Calculated properties

TiNi5Cu10 [Cmmm, No. 65] by EAM (force field) => bulk modulus 118 GPa